DFT (r2SCAN) run on NiTaSi (space group Pnma) finished: interband ε2 (0.5 eV) = 67, interband ε2 (0.75 eV) = 35, interband ε2 (1 eV) = 22, interband ε2 (1.25 eV) = 19, interband ε2 (1.5 eV) = 20, interband ε2 (2 eV) = 21